crystal & functional & remark & result \\
\hline
orthorhombic PtGeSe (010) covered by tetragonal Ba$_{2}$ZnN$_{2}$ (001) & r2SCAN+rVV10 & - & work of separation 0.882 J/m²; shortest distance across 3.31 Å; interface dipole -3.64 eV \\
Pd (111) on top of lithium niobate-structured LiNbO$_{3}$ (11−20) & r2SCAN+rVV10 & this method failed a lab check: a work of adhesion's change between two substrates & work of separation 1.07 J/m²; work of adhesion (at most twice the metal's surface energy) 1.07 J/m²; contact angle 116 degrees \\
hexagonal MoSe$_{2}$ (0001) covered by cuprite Cu$_{2}$O (111) & r2SCAN+rVV10 & - & work of separation 0.544 J/m²; shortest distance across 2.60 Å; interface dipole 0.553 eV \\
hexagonal MoTe$_{2}$ (0001) covered by cubic CsAu (110), lattice match 2 & r2SCAN+rVV10 & - & work of separation 0.380 J/m²; shortest distance across 3.47 Å; interface dipole -0.867 eV \\
cubic TiW (100) [bcc (100)] covered by cubic Pd$_{13}$Te$_{3}$ (100), lattice match 2 & r2SCAN+rVV10 & - & work of separation 5.18 J/m²; shortest distance across 2.58 Å; contact potential 0.888 eV \\
cubic GaP (111)A covered by monoclinic PbTi$_{3}$O$_{7}$ (001), lattice match 3 & r2SCAN+rVV10 & - & work of separation 1.15 J/m²; shortest distance across 1.82 Å; interface dipole 0.410 eV \\
tetragonal MgF$_{2}$ (101) covered by hexagonal Mg (0001) & r2SCAN+rVV10 & this method failed a lab check: work of separation & work of separation 0.522 J/m² \\
cubic Fe (110) covered by α-Ta (110) & r2SCAN+rVV10 & - & work of separation 5.20 J/m²; shortest distance across 2.59 Å; contact potential -0.0634 eV \\
face-centered cubic Au (100) covered by tetragonal FePd (100), lattice match 2 & r2SCAN+rVV10 & - & work of separation 3.04 J/m²; shortest distance across 2.62 Å; contact potential -1.11 eV \\
CdI2-type PdTe$_{2}$ (0001) covered by cubic TaIr$_{3}$ (111) & r2SCAN+rVV10 & - & work of separation 2.24 J/m²; shortest distance across 2.59 Å; contact potential 0.632 eV \\
orthorhombic SrCO$_{3}$ (001) covered by cubic ZnS (110), lattice match 2 & r2SCAN+rVV10 & - & work of separation 0.445 J/m²; shortest distance across 2.01 Å; interface dipole 2.43 eV \\
cubic SrTe (100) covered by cubic Ca$_{3}$SnO (100) & r2SCAN+rVV10 & - & work of separation 0.723 J/m²; shortest distance across 2.44 Å; interface dipole -0.200 eV \\
fcc Cu (100) covered by orthorhombic ZrPtGe (100), lattice match 4 & r2SCAN+rVV10 & - & work of separation 3.25 J/m²; shortest distance across 2.56 Å; contact potential -0.933 eV \\
monoclinic Pt$_{6}$Si$_{5}$ (001) covered by body-centered cubic Li (110) & r2SCAN+rVV10 & - & work of separation 2.51 J/m²; shortest distance across 2.51 Å; contact potential -2.03 eV \\
hexagonal Pt$_{2}$Ge (10-10) covered by face-centered cubic Ag (111), lattice match 2 & r2SCAN+rVV10 & - & work of separation 2.49 J/m²; shortest distance across 2.63 Å; contact potential -0.586 eV \\
cubic BaZrO$_{3}$ (110) covered by rhombohedral TlSbTe$_{2}$ (10-14) & r2SCAN+rVV10 & - & work of separation 0.657 J/m²; shortest distance across 2.01 Å; interface dipole 0.270 eV \\
tetragonal CuInSe$_{2}$ (101) covered by tetragonal Ag$_{2}$BaGeS$_{4}$ (100) & r2SCAN+rVV10 & - & work of separation 0.473 J/m²; shortest distance across 2.24 Å; interface dipole -0.0797 eV \\
hexagonal WSe$_{2}$ (0001) covered by cubic CaO (100) & r2SCAN+rVV10 & - & work of separation 0.390 J/m²; shortest distance across 3.20 Å; interface dipole -0.237 eV \\
tetragonal Ga$_{2}$Te$_{5}$ (101) covered by cubic NaCl (100) & r2SCAN+rVV10 & - & work of separation 0.170 J/m²; shortest distance across 3.19 Å; interface dipole -0.0857 eV \\
cubic BaSnO$_{3}$ (100) covered by cubic RbI (100) & r2SCAN+rVV10 & - & work of separation 0.486 J/m²; shortest distance across 2.86 Å; interface dipole -0.392 eV \\
Pm-3m CuAu3(110) on Pmc21 AlInN2(100) [wurtzite (11-20)] & r2SCAN+rVV10 & this method failed a lab check: work of separation & work of separation 2.18 J/m² \\
orthorhombic Ag$_{2}$SeO$_{4}$ (001) covered by H-phase Ti$_{2}$AlN (0001) & r2SCAN+rVV10 & this method failed a lab check: work of separation & work of separation 6.10 J/m² \\
cuprite Cu$_{2}$O (111) covered by orthorhombic CuSe$_{2}$ (001), lattice match 2 & r2SCAN+rVV10 & this method failed a lab check: work of separation & work of separation 1.08 J/m² \\
hexagonal ZnO (11-20) covered by cubic CdF$_{2}$ (110), lattice match 3 & r2SCAN+rVV10 & - & work of separation 1.00 J/m²; shortest distance across 2.01 Å; interface dipole -0.405 eV \\
hexagonal Hf$_{3}$Al$_{3}$C$_{5}$ (0001) covered by CsCl-type VTc (110) & r2SCAN+rVV10 & - & work of separation 3.80 J/m²; shortest distance across 2.54 Å; contact potential 1.77 eV \\
R-3m Cs2O(0001) on F-43m InP(111)B & r2SCAN+rVV10 & - & work of separation 1.01 J/m²; shortest distance across 2.02 Å; interface dipole -2.95 eV \\
orthorhombic BiTaO$_{4}$ (010) covered by α-Ta (110) & r2SCAN+rVV10 & this method failed a lab check: work of separation & work of separation 1.58 J/m² \\
defect chalcopyrite ZnIn$_{2}$Se$_{4}$ (100) covered by cubic NdSe (100) & r2SCAN+rVV10 & this method failed a lab check: work of separation & work of separation 1.04 J/m² \\
antifluorite K$_{2}$S (111) covered by trigonal Ti$_{6}$O (10-10), lattice match 2 & r2SCAN+rVV10 & this method failed a lab check: work of separation & work of separation 1.03 J/m² \\
L12 NbRh$_{3}$ (110) covered by bct In (001), lattice match 3 & r2SCAN+rVV10 & - & work of separation 3.90 J/m²; shortest distance across 2.65 Å; contact potential -0.137 eV \\
fcc Cu (110) covered by hexagonal NbB$_{2}$ (10-11) & r2SCAN+rVV10 & - & work of separation 3.01 J/m²; shortest distance across 2.00 Å; contact potential -0.111 eV \\
emplectite BiCuS$_{2}$ (001) covered by full-Heusler Co$_{2}$FeAl (100) & r2SCAN+rVV10 & this method failed a lab check: work of separation & work of separation 2.30 J/m² \\